DFT-LDA run on Tl2O (R-3m), sheet, 3 layers finished: valence band maximum below the vacuum level = 5.0 eV
PBE+D3(BJ) run on O1-NiO2 (P-3m1), sheet, 3 layers finished: valence band maximum below the vacuum level = 8.0 eV
GGA-PBE run on (010)-oriented InGa2As3 surface (Imm2), 18.7 Å film finished: valence band maximum below the vacuum level = 4.9 eV
r²SCAN run on CaF2, (111) film, about 9 Å thick, with Br for the outermost F finished: valence band maximum below the vacuum level = 7.8 eV